Computed values

Q: What does r2SCAN+rVV10 give for wurtzite-type ZnO with beryllium substituted on 8.33% of the cation sites ((0001) film, biaxial strain ε = -1%, one Zn₄₄Be₄O₄₈ quasirandom cell, lowest-lying unconstrained +P to −P path found, 48 f.u.)?
A: The volume per cation site (at the transition state) is 22.64 Å³, the c/a ratio (at the transition state) is 1.678 and the computed band gap (at the transition state) is 1.4 eV.

Q: What does RPBE give for N diffusion along the Σ3 (111)[1-10] symmetric tilt grain boundary in bcc Ta (remark: the same calculation in r2SCAN missed its lab check)?
A: The segregation energy from its most stable site in bulk Ta (negative if bound) is -0.61 eV.

Q: What does PBEsol on rescaled r2SCAN geometries give for the Ru-F pair (Ru on Mo's site and F off-centre on a vacant Mo site) in cubic Mo (Im3̄m, #229) (108-site supercell, pair separation 2.66 Å, lattice-site separation 2.73 Å, 1 common host neighbor, F coordinated by 4 Mo) (remark: the same calculation in r2SCAN missed its lab check on indium's pairs in Cu and Ag; may include binding to the vacancy beside F)?
A: The binding energy (positive if they attract) is 0.338 eV.

Q: What does rev-vdW-DF2 give for the band of the bend of SiH bonded to Cl and two Ir (the lower in wavenumber of 2 such; one mode per cell) at the reacting site before the step SiH2Cl* → SiH2* + Cl* (earlier: SiH2Cl2 dissociates at its bond to Cl) on clean (111) surface of iridium (computational cell 1.0 nm² in area) (remark: such values missed their lab check in r2SCAN+rVV10; one H had left the Si atom beforehand, which the equation doesn't show)?
A: The harmonic wavenumber is 566 cm-1.

Q: What does HSE06 hybrid DFT give for carbon on the silicon site near the interface of nitrided SiO₂ on 4H-SiC(112̄0) (2.3 Å deep in the 4H-SiC at interface 1, bonded to 3 C atoms and 1 N atoms) (remark: one site in one model; shallow levels aren't counted)?
A: The stable charge across the gap of 4H-SiC is 0.00 e.

Q: What does ωB97M-V/C-PCM//B3LYP-D4 give for Ge-H bond oxidation by aqueous ClO⁻ (SiGe cluster model GeH(SiH₃)₂-H) (3 additional explicit water molecules, 1 M etchant, single-step oxidation) (remark: this method missed its lab check)?
A: The Gibbs energy of the reactant complex relative to the separated reactants (25 °C) is 40.6 kJ/mol, the Gibbs energy of the transition state relative to the separated reactants (Ge-O forms, H-O forms, Ge-H breaks and O-Cl breaks, 25 °C) is 131.7 kJ/mol and the Gibbs energy of the product complex relative to the separated reactants (25 °C) is -310.2 kJ/mol.

Q: What does LAK on r2SCAN geometries give for an O atom (bonded to 2 Ga and 1 Zn; to 3 Ga without the defect; 3.43 Å from the defect) at interstitial H (charge -1; as a hydroxyl; nearest metals Ga at 2.4 Å, Zn at 2.5 Å, Zn at 2.5 Å, Ga at 2.6 Å and Ga at 2.7 Å) in amorphous Ga-Zn oxide (Ga:Zn = 5:1) (remark: such values missed their lab check; a learned potential made the glass; metals trap two of the electrons; includes a lasting rearrangement of the glass; the sign means little, as η is near 1)?
A: The quadrupole coupling C_Q of ¹⁷O is -2.69 MHz.

Task: estimate the HSE06 hybrid DFT result for a Zr-for-Si substitution adjacent to a Sn-for-Si substitution in alpha-quartz SiO₂ (P3₂21, #154) (charge +1, spin 1/2, about C1 symmetry, nucleus: O with 1 Sn at 2.01 Å and 1 Zr at 2.33 Å, with the most spin).
Answer: isotropic ¹⁷O hyperfine coupling a -42.6 MHz, axial ¹⁷O hyperfine coupling b (A∥ = a + 2b) -135 MHz, quadrupole coupling eQVzz/h of ¹⁷O -14.0 MHz, field-gradient asymmetry η 0.77, net spin on the atom (in its Voronoi cell) 0.936 electrons and net s spin on the atom (in its PAW sphere) 0.012 electrons

Q: What does r2SCAN+rVV10 give for a vacuum-separated Hf₀.₅Zr₀.₅O₂ (100) slab containing 6 cation planes and constructed from the non-centrosymmetric orthorhombic structure (space group Pca2_1) (polarization along the c axis, alternating Hf/Zr layers, coverage of 2 H₂O per 26 Å² on each surface) (remark: not checked against measurements; sensitive to the arrangement of H)?
A: The vacuum level at the polarization's positive face minus that at its negative face is -0.36 eV.

Q: What does PBEsol on r2SCAN+rVV10 geometries give for an orthorhombic (Pca2_1) Hf₀.₅Zr₀.₅O₂(001) ferroelectric capacitor with O-terminated RuO₂(100) electrodes at zero bias (8 cation planes thick, ordered alloy, rutile RuO2 strained to fit the film, abrupt single-domain model, polarization counted from cubic fluorite, with 1/2 O added and 1/2 H added for each outermost cation at its top interface, polarized away from the top interface) (remark: not checked against measurements; an energy is sensitive to spin; the film became distorted at an interface; the reference film became distorted at an interface; includes any change in the interface's reconstruction)?
A: The energy change from the stoichiometric interface (relative to O2 and H2 at 0 K, uncorrected) is -0.84 eV per OH added.

Q: What does LAK ΔSCF on r2SCAN geometries give for a Ta atom (bonded to 2 O at 2.01 to 2.02 Å and 4 N at 2.11 to 2.38 Å; bonded to the added O; in the electrode's outer plane) at interstitial O (1.9 Å into the amorphous HfO2 from the electrode's outer plane) in a stack of amorphous HfO2 between TaN(001) electrodes with 4.8 more O per nm² (remark: atoms' shifts narrowly missed their lab check; one small model of the interface; the stack has a lower, rebuilt form; includes a wider rearrangement of the stack)?
A: The core-level Ta 4f binding-energy shift (relative to the same atom without the defect) is -0.08 eV.

Task: estimate the r2SCAN+rVV10 result for a surface O atom (bonded to 2 Ta, and to Ti of the adsorbate; 1.8 Å below the adsorbate-free surface's top heavy atom) beside the adsorbed product of the step O-Ti(OiPr)3* + H2O → O-Ti(OH)(OiPr)2* + iPrOH (earlier: Ti(OiPr)4 binds at O-H and loses OiPr as iPrOH) on non-crystalline Ta₂O₅ carrying 4.7 OH per nm² of surface (surface coverage 0.79 nm⁻²) (remark: one small patch, and a learned potential made the glass; the surface is metastable, as it has a lower form; the product may have lower forms).
Answer: shortest bond length O-Ta 1.95 Å, longest bond length O-Ta 2.07 Å and bond length O-Ti (to the adsorbate) 2.21 Å

Task: estimate the r2SCAN meta-GGA result for an interstitial H atom adjacent to a La-for-Zr substitution in monoclinic ZrO₂ (q = 0) (remark: such values missed their lab check).
Answer: initial-state O 1s binding-energy shift from the perfect crystal (one atom 3.2 Å from the defect's centre) -0.10 eV, initial-state O 1s binding-energy shift from the perfect crystal (one atom 3.4 Å from the defect's centre) -0.24 eV, initial-state O 1s binding-energy shift from the perfect crystal (one atom 3.5 Å from the defect's centre) 0.07 eV, initial-state O 1s binding-energy shift from the perfect crystal (one atom 3.7 Å from the defect's centre) 0.00 eV, initial-state O 1s binding-energy shift from the perfect crystal (one atom 3.9 Å from the defect's centre) -0.18 eV and initial-state O 1s binding-energy shift from the perfect crystal (one atom 4.6 Å from the defect's centre) 0.18 eV

Q: What does r2SCAN meta-GGA give for a Zn atom (bonded to 4 O; 3.70 Å from the defect) at an O vacancy (charge +2; the missing O was bonded to 2 Ga and 2 Zn; nearest metals Zn at 2.1 Å, Ga at 2.5 Å, Zn at 2.5 Å, Ga at 3.3 Å and Ga at 3.3 Å) in amorphous indium gallium zinc oxide with an atomic ratio of In:Ga:Zn = 1:3:6 (remark: such values missed their lab check; a learned potential made the glass; includes a lasting rearrangement of the glass)?
A: The quadrupole coupling C_Q of ⁶⁷Zn is 14.2 MHz and the field-gradient asymmetry η is 0.84.

Q: What does r2SCAN-D4/SMD//B3LYP-D4 give for the aqueous cleavage of the Ge-O bond of GeH(GeH3)2-OH (a cluster model of germanium) by OH⁻ (3 further explicit waters, etchant at 1 mol/L, associative path) (remark: this method missed its lab check)?
A: The Gibbs energy of the reactant complex relative to the separated reactants (25 °C) is 7.6 kJ/mol, the Gibbs energy of the first transition state relative to the separated reactants (Ge-O forms and H transfer, 25 °C) is 32.8 kJ/mol, the Gibbs energy of the intermediate relative to the separated reactants (adduct, 25 °C) is 31.3 kJ/mol, the Gibbs energy of the second transition state relative to the separated reactants (Ge-O breaks and H transfer, 25 °C) is 31.5 kJ/mol and the Gibbs energy of the product complex relative to the separated reactants (25 °C) is 9.2 kJ/mol.

Q: What does r2SCAN+rVV10 give for the ligand transfer F* + AlCl(CH3)2 → Cl* + AlF(CH3)2, which hands Cl to a top Sn atom (originally bonded to 5 O and 1 F) on fluorinated rutile SnO2(110), with 9.3 F per nm² (1.29 nm² cell) (remark: a structure isn't fully relaxed; its electronic state is in doubt; other bonds change too; sensitive to the slab's thickness; the path was followed in a higher electronic state; the saddle covers only part of the step)?
A: The zero-point correction to the activation barrier (from the start of the path) is 0.03 eV.

Q: What does HSE06 hybrid DFT give for substitutional aluminum (Al_Ga) near the interface in an amorphous Al₂O₃-on-InGaZnO₄ stack, both layers amorphous (layer: amorphous InGaZnO₄, distance from interface 1: 4.0 Å, bonded atoms: 4 O) (remark: one site in one model)?
A: The net spin moment (charge state 0) is 0.00 μB, the length of the Al atom's shortest bond, to O (charge state 0) is 1.747 Å and the intrinsic atomic orbital (IAO) charge of the Al atom (charge state 0) is 1.24 e.

Q: What does PBEsol on HSE06 geometries give for an Ir-for-Si substitution in 4H-SiC (4H polytype, charge -2, spin 3/2, on the hexagonal site of Si, about C3v symmetry, nucleus: C with 3 Si at 1.82 to 1.83 Å and 1 Ir at 2.06 Å, 2.06 Å from the atom with the most spin, mean of 3 alike)?
A: The isotropic ¹³C hyperfine coupling a is -0.58 MHz, the axial ¹³C hyperfine coupling b (A∥ = a + 2b) is 3.33 MHz and the net spin on the atom (in its Voronoi cell) is 0.188 electrons.

Q: What does HISS + one-dimensional multiphonon theory with HSE06 coupling give for interstitial Si adjacent to B at a substitutional site in diamond cubic Si (Fd3̄m, #227) (μ_tot(q = +1) = 0 μB, μ_tot(q = 0) = 1 μB) (remark: one charge is never the lowest (negative U); the carrier changes its orbital on the way; from an extrapolated curve; other routes probably dominate; such values missed their lab check badly, and real capture can be far faster)?
A: The direct multiphonon capture cross-section at 300 K (electron capture at charge +1) is 2.2e-15 cm².

Q: What does r2SCAN+rVV10 on rescaled r2SCAN geometries give for N trapped at a vacancy of Ni in cubic NiSi₂ (Fm3̄m, #225) (N in 3-fold Si coordination) (remark: not checked against measurements)?
A: The binding energy of interstitial N to the vacancy (positive if they attract, without zero-point energy) is 1.24 eV and the binding energy of interstitial N to the vacancy (positive if they attract, with zero-point energy from r2SCAN) is 1.24 eV.

Q: What does optB88-vdW on rev-vdW-DF2 geometries give for an ordered monolayer of the phosphonic acid C4H11O3P (R-PO(OH)2 → RPO3* + H2, R = butyl) on (111) face of bare aluminum (areal density 4.15 nm⁻², 2-molecule supercell) (remark: not checked against measurements; a thicker slab binds a little more weakly)?
A: The reaction energy per molecule (from the uncoated surface and the gas, negative if favourable) is -3.80 eV.

Q: What does harmonic transition-state theory on rev-vdW-DF2 give for Rh(cyclo-C(CH₂)CHCHCHCH)* → Rh* + cyclo-C(CH₂)CHCHCHCH* on Rh(100) (remark: this method missed its lab check on barriers; an adsorbate's ring lies on the surface, and has nearly left its metal)?
A: The log10 of the forward rate constant in s⁻¹ (200 °C) is 5.2, the log10 of the forward rate constant in s⁻¹ (300 °C) is 6.5 and the log10 of the forward rate constant in s⁻¹ (400 °C) is 7.4.

Task: estimate the HSE06 ΔSCF on r2SCAN+rVV10 geometries result for a surface Hf atom (bonded to 5 O and F, and to F of the adsorbate; 3.2 Å below the adsorbate-free surface's top heavy atom) beside reacted HF (split into F (on Hf) and H (on O)) on F-terminated amorphous HfO₂ (6.7 F nm⁻²) (surface coverage 0.84 nm⁻²) (remark: its lab check passed, but had no case like this; one small patch, and a learned potential made the glass; the surface is metastable, as it has a lower form; its calibration, in a metal, may not carry over; other products may be lower; less sure for a transition metal in a compound).
Answer: core-level Hf 4f7/2 binding energy (from the vacuum level of the adsorbate-free surface, calibrated to one measured line) 22.41 eV

Task: estimate the ωB97M-V//ωB97X-D3(BJ) result for the gas-phase dissociation SbMe2(NiPr2)⁺ → SbMe(NiPr2)⁺ + CH3 (remark: not checked against measurements; the ion is at best metastable).
Answer: dissociation energy at 0 K 1.67 eV